formula	symmetry	system	functional	result
ordered Ge₀.₂₅Si₀.₇₅	P-4m2	substitutional N on the Ge site (NGe), an ordered alloy	HSE	nearest-neighbor N-Si distance (charge state -1) 1.83 Å; displacement of N from the lattice site in charge state -1 0.80 Å
alpha-quartz silicon dioxide	P3₂21	substitutional N on the O site (NO)	r²SCAN	nearest-neighbor N-Si distance (charge state +1) 1.78 Å; displacement of N from the lattice site in charge state +1 0.16 Å